Q: What does r2SCAN+rVV10 give for TlAsS₂ (space group P-1, triclinic) (no spin)?
A: The incompressibility is 18 GPa.

Task: estimate the r²SCAN result for L12 LaTl₃ (space group Pm-3m, cubic).
Answer: incompressibility 50 GPa